Calculated properties

1. NiSi2 (nickel disilicide) [#225], cubic fluorite, shear plane (001), shear direction [110], all other σij = 0: RPBE (remark: past the peak, where the crystal may have given way; past the first instability in r2SCAN) true (Cauchy) shear stress when sheared by 36.8% 10.8 GPa
2. amorphous mixed oxide of indium, gallium and zinc in the atomic proportions 1:3:2, Zn atom (bonded to 4 O; 3.95 Å from the defect) at an O vacancy (charge 0; the missing O was bonded to 1 In, 2 Ga and 1 Zn; nearest metals In at 1.6 Å, Ga at 2.0 Å, Zn at 2.1 Å, Ga at 2.2 Å and Zn at 3.6 Å): HSE06 on r2SCAN geometries (remark: such values missed their lab check; a learned potential made the glass) electric quadrupole interaction constant C_Q(⁶⁷Zn) 40.8 MHz
3. wurtzite AlN [P63mc], Ge on Al's site next to Ge on Al's site, charge +1, spin 1/2, about Cs symmetry, nucleus: Al with 4 N at 1.87 to 1.89 Å, 3.17 Å from the atom with the most spin, mean of 2 alike: r2SCAN on HSE06 geometries (remark: this charge is never the stable one) ²⁷Al nuclear quadrupole coupling constant (NQCC) -2.46 MHz, spin density integrated over the atom's Voronoi cell 0.002 electrons
4. diffusion of the pair of substitutional Al and a vacancy on Ta sites in bulk WC-type TaN: RPBE (remark: not checked against measurements; not relaxed in its magnetic state) activation barrier for migration 3.16 eV
5. adsorbate-free W(110), reaction Cu(acac)2 → Cu(acac)* + acac* (dissociative adsorption), 1.13 nm² simulation cell: r2SCAN+rVV10 (remark: this method missed its lab check on barriers; a higher saddle may lie on the way; a lower path may exist; crowded by its periodic images; other bonds change too; the saddle covers only a later part of the step; the saddle covers only part of the step) Ea,rev 1.37 eV
6. pair of neutral Re and Os atoms in vacuum, lowest-lying state found, central collision (b = 0), energy in the centre-of-mass frame: scalar-relativistic Hartree-Fock (remark: not checked against measurements) minimum internuclear distance at a collision energy of 300 eV 0.992 Å, minimum internuclear distance at a collision energy of 1000 eV 0.765 Å, minimum internuclear distance at a collision energy of 3000 eV 0.582 Å
7. Mo/o-Hf0.5Zr0.5O2/Mo stack in short circuit ((001)-oriented Pca2_1 film, (110)-oriented metal), 8 cation planes thick, ordered alloy, bcc Mo strained to fit the film, abrupt single-domain model, polarization counted from cubic fluorite, with Sr in place of all the outermost cations and 1 O removed for each outermost cation at its top interface, polarized away from the top interface, planes counted from the interface that the polarization points away from: r2SCAN+rVV10 (remark: not checked against measurements) average cation charge from Bader analysis in cation layer 1 1.52 e, average cation charge from Bader analysis in cation layer 2 2.60 e, average cation charge from Bader analysis in cation layer 3 2.67 e, average cation charge from Bader analysis in cation layer 4 2.67 e, average cation charge from Bader analysis in cation layer 5 2.67 e, average cation charge from Bader analysis in cation layer 6 2.67 e
8. dissociation step RuH2(PF3)4(a) → RuH2(PF3)3(a) + PF3(a) on the Al-terminated RuAl(100) slab with extra Al preadsorbed at an areal density of 14.9 nm⁻², periodic surface cell of 1.61 square nanometres: RPBE//rev-vdW-DF2 (remark: the layer is metastable) energy of the activated complex relative to the reactant in the gas phase 1.11 eV